First-principles data

## ZnCd3Te3Se [R3m]
HLE17 results
calculated smallest direct gap: 1.347 eV